K2 Li1 Na1 Te4 Zn2 (space group C222, No. 21) by r²SCAN → Na–neighbour distance averaged over the 4 closest atoms 2.861 Å